At the LDA level, the (110) surface of Pt3Ni (space group Pmmm) (4.4 Å film) shows a magnetic moment of 0.39 μB per atom. According to r2SCAN, the (001) facet of CoNi (space group Pnma) (9.9 Å slab) has a magnetic moment of 1.32 μB per atom. According to PBEsol, the (112̄0) facet of IrCo₂Ag (space group R3̄m) (5.3 Å slab) has a magnetic moment of 0.91 μB per atom. According to HSE06, the (112̄0) facet of Eu₂O₂S (space group P3̄m1) (7.7 Å slab) has a magnetic moment of 2.40 μB per atom. At the r2SCAN+rVV10 level, the (100) facet of CoCuAl (space group P2₁/m) (3.8 Å slab) shows a magnetic moment of 0.55 μB per atom. At the r2SCAN+rVV10 level, CoCu₂Al₄ (space group R3̄m) shows a magnetic moment of 0.14 μB per atom. At the WC level, the (110) facet of FePt₄Ni₄ (space group I4/mmm) (11.1 Å slab) shows a magnetic moment of 0.82 μB per atom. According to BEEF-vdW, TiPd₃Zn₂ (space group P4/mmm) has a magnetic moment of 0.10 μB per atom. According to PBEsol, a (112̄0) thin film of gadolinium diboride (t ≈ 8 Å, outermost Gd atoms replaced with Hf) has a magnetic moment of 1.38 μB per atom. At the v2-sregTM level, CeCoSb₂ (space group P4/nmm) (remark: doubtful) shows a magnetic moment of 0.15 μB per atom. According to r2SCAN, the (112̄0) facet of Co₇Ni₂ (space group P3̄1m) (8.5 Å slab) has a magnetic moment of 1.61 μB per atom. At the BLYP level, the (110) facet of Hf₅Mn₄Ga (space group P4/mmm) (8.9 Å slab) shows a magnetic moment of 0.70 μB per atom.